At the DFT (PBEsol) level, P42/nmc tetragonal HfO2, Dy on 6.25% of cation sites, compensating O vacancies on 1.56% of O sites (stress-free, Hf30Dy2O63 SQS supercell, one configuration) (remark: the same calculation in r2SCAN+rVV10 missed its lab check) shows an energy above the polar orthorhombic phase (Pca2_1) of 37.1 meV per formula unit.

According to B3LYP-D4/C-PCM, TS3 (Si–N hydrolysis assisted by H3PO4, Si nitride model cluster SiH(OH)2-NHSiH3, aqueous phase) (3 further explicit waters, etchant at 1 mol/L, associative path; at this point: Si-N breaks) has an internuclear distance of the scissile Si–N bond to the leaving group of 2.489 Å and a magnitude of the unstable-mode frequency of 143 cm^-1.

At the HSE06 on r²SCAN+rVV10 geometries level, dual cation-doped m-ZrO2 (P21/c) with La on 12.5% and Si on 6.25% of cation sites and charge-compensating vacancies on 3.12% of O sites (stress-free, Zr26La4Si2O62 SQS supercell, one configuration) (remark: not checked against measurements; the polar phase is strongly distorted) shows an energy of the highest filled state with respect to the polar Pca2_1 phase's, with the anions as the alignment reference of -0.04 eV and an E_CBM − E_CBM(polar Pca21 phase), aligned at the anions of -0.12 eV.

According to PBEsol on r²SCAN geometries, Ir substituted at the Ta position in non-crystalline Ru50Ta50 (averaged over sites) (remark: not checked against measurements; a learned potential made the glass; only 1 site gave a value; sites were chosen for an easy hop of the host's atom) has an E_b(solute–V_Ta), neighbouring pair, positive for attraction of -0.02 eV.

According to LAK on r²SCAN geometries, a Zn atom (bonded to 4 O; 2.96 Å from the defect) at interstitial H (charge -1; as a hydroxyl; nearest metals Ga at 2.4 Å, Zn at 2.6 Å, In at 2.7 Å, In at 2.7 Å and Zn at 3.0 Å) in amorphous In-Ga-Zn oxide (In:Ga:Zn = 1:3:6) (remark: such values missed their lab check; a learned potential made the glass; metals trap two of the electrons, and in HSE06 such forms are almost never as stable as charge +1) has a QCC C_Q for Zn-67 of -21.8 MHz.

At the transition-state theory on HSE06-D3(BJ)//r²SCAN+rVV10 level, the etch step *Al + *NH2 + HI(g) → *Al-I + NH3(g) (HI turning NH2 into NH3) on AlN(0001), with NH2 on three in four of the top Al atoms and NH3 on the rest (1.00 nm² cell) (remark: not checked against measurements; a higher saddle may lie on the way; the polar slab has an unscreened field; the products lie above the transition state; the saddle covers only a later part of the step; the saddle may be that of another motion) shows a decadic logarithm of the barrier-crossing frequency per vacant site in s⁻¹ from the gas at 1 Torr and 25 °C of 2.3, a decadic logarithm of the barrier-crossing frequency per vacant site in s⁻¹ from the gas at 1 Torr and 250 °C of 2.2, a decadic logarithm of the barrier-crossing frequency per vacant site in s⁻¹ from the gas at 1 Torr and 600 °C of 2.1, a decadic logarithm of the rate coefficient in s⁻¹ for passage over the barrier from the path's initial configuration at 25 °C of 6.6, a decadic logarithm of the rate coefficient in s⁻¹ for passage over the barrier from the path's initial configuration at 250 °C of 9.4 and a decadic logarithm of the rate coefficient in s⁻¹ for passage over the barrier from the path's initial configuration at 600 °C of 10.9.

At the B2GP-PLYP-D3(BJ)//ωB97X-D3(BJ) level, the gas-phase dissociative electron attachment e⁻ + GeH2Me2 → GeH2Me⁻ + CH3 (remark: not checked against measurements) shows a thermochemical threshold at 0 K of 2.01 eV.

According to r²SCAN+rVV10 on rescaled rev-vdW-DF2 geometries, Hf in place of one Si atom 0.6 Å below the Si-terminated C54-TiSi2(111) surface (axes a < b < c) (remark: the same calculation in rev-vdW-DF2 missed its lab check on pure metals; the clean surface is partly reconstructed) has an E_f(Hf_Si) with respect to solid Hf and Si of 1.66 eV and an E_segr from a like site at 4.4 Å depth to this site (negative if exothermic) of 0.46 eV.

According to r²SCAN+rVV10//rev-vdW-DF2, cyclic surface species [CCCHCHCHCH] on the Al termination of RuAl(100) (remark: the same calculation in rev-vdW-DF2 missed its lab check) has a formation energy (reference species: CH4(g), H2(g)) of 7.78 eV.

According to rev-vdW-DF2//r²SCAN+rVV10, the removal of one surface atom as SiI(g) on Si0.5Ge0.5(100)-(2×1) with one H per dimer atom, after I substitution of 6.5 H per nm² (lateral cell area of 1.23 nm²) (remark: not checked against measurements; an upper bound; one random arrangement of the alloy) has a lowest-energy removal cost among the sites examined, any ligands taken off the surface of 4.65 eV.

According to r2SCAN meta-GGA, (111) cleavage through a layer of substitutional Mn on Cu sites in Cu (No. 225) (manganese sheet concentration 4.52/nm², equivalent to 1 in every 4 primitive planar cells, neutral supercell, split at an interlayer distance of 2.06 Å) has a rigid-body separation energy E_sep at a crack opening of 2.2 Å of 2.792 J/m2 and an unrelaxed cleavage energy at full separation of 3.056 J/m2.

According to LC-ωPBE-D3(BJ)/SMD//B3LYP-D4, Hf-O bond breaking by HF2⁻(aq) in HfO2 modeled as a Hf(OH)3-OHf(OH)3 cluster (no further explicit waters, etchant at 1 mol/L, a path on which the metal first binds the new group) (remark: this method missed its lab check; includes the metal's uptake of water; the metal may hold too few waters; with so few waters the separated reactants lie too high, so the etchant seems too reactive; forms with a further bridge, which can be much lower, were left out) has a G(reactant complex) − G(separated reactants) at 25 °C of 11.6 kJ mol⁻¹, a free energy of intermediate 1 (bond not yet cleaved, new ligand other than water bound to the metal) at 25 °C with respect to the separated reactants of -49.8 kJ mol⁻¹, a ΔG of TS2 vs. separated reactants (Hf–F formation, 25 °C) of -25.2 kJ mol⁻¹, a Gibbs energy of the 2nd intermediate with respect to the infinitely separated reactants at 25 °C (bond retained, new group other than water coordinated to the metal) of -100.0 kJ mol⁻¹, a free energy of the third activated complex (H transfer) relative to the sum of the individual reactant free energies at 25 °C of -38.6 kJ mol⁻¹ and a ΔG‡ of TS4 (Hf–O bond scission) measured from the separated reactants at 25 °C of -53.2 kJ mol⁻¹.